Calculated properties

We ran hybrid DFT (HSE06) on BaCdF₄ (Cmc2₁) and found that its computed minimum direct band gap is 6.298 eV.
When Y₂HfZrN₂O₄ (C2) (on the lattice of La2HfZrN2O4) is calculated with hybrid DFT (HSE06), the computed minimum direct band gap is 3.878 eV.
We ran LDA+SOC on Ga₃PAs₂ (P3m1) (+0.5% uniaxial strain along [0001]) and found that its computed minimum direct band gap is 0.519 eV.
We ran WC on Sr₂ZrTiN₄ (P4mm) and found that its computed minimum direct band gap is 0.876 eV.
When CH₂ClF (P2₁) (at 1 GPa) is calculated with DD-PBE0, the computed minimum direct band gap is 10.68 eV.
When LuCuO2 (R-3m) is calculated with hybrid DFT (HSE06), the computed minimum direct band gap is 4.090 eV.
We ran HSE06+D3(BJ) on In2ZrN2 (R-3m) (remark: doubtful: the k-points may have missed a band edge, or a crossing of bands) and found that its computed minimum direct band gap is 0.667 eV.
When orthorhombic ZrMo₂O₈ (+2% uniaxial strain along [010], other dimensions held) is calculated with DFT (r2SCAN), the computed minimum direct band gap is 3.831 eV.
When Ba₂SnI₆ (C2/m) is calculated with optB86b-vdW, the computed minimum direct band gap is 2.478 eV.
We ran TASK on RbGe (P6̄2m) and found that its computed minimum direct band gap is 1.880 eV.
When Ba₂Sr₂Ti₂Te₇Se (P1) (at 4 GPa) is calculated with r2SCANh, the computed minimum direct band gap is 1.398 eV.
When CsAgH₃ (I4/mmm) is calculated with hybrid DFT (HSE06), the computed minimum direct band gap is 2.985 eV, the harmonic mean of the directional hole effective masses is 0.671 mₑ, the arithmetic mean of the Voigt and Reuss shear moduli is 6.97 GPa, the Hill-averaged Young's modulus is 17.12 GPa, the elastic stiffness constant C11 is 20.32 GPa and the elastic stiffness constant C12 is 3.38 GPa.
We ran LMBJ on Mg₃HgSe₄ (P4̄3m) (on the lattice of Mg3HgS4) and found that its computed minimum direct band gap is 2.654 eV.
When MgIn2GeN4 (I-42m) is calculated with RS-DDH, the computed minimum direct band gap is 2.088 eV.
We ran PBE0@PBE on Ga₃P₂As (P3m1) (-2.25% biaxial strain in the (0001) plane, other dimensions held) and found that its computed minimum direct band gap is 3.121 eV.
When Ba3Ca4O7 (Immm) is calculated with DSH, the computed minimum direct band gap is 5.335 eV.